DFT results

When a C atom (in C6H10; bonded to 3 H and C; one of 2 alike) of reacted 3-hexyne (turned into C7H13 (with CH3 from the slab, on Si)) on amorphous SiO₂ with 4.1 Si-CH₃ groups/nm² (coverage 0.69 × 10¹⁴ cm⁻²) is calculated with r²SCAN+rVV10 (remark: one small patch, and a learned potential made the glass; other products may be lower), the d(C–H) is 1.09 Å, the d_C-C is 1.53 Å and the height along the surface normal, measured from the adsorbate-free slab's topmost heavy atom is -1.0 Å.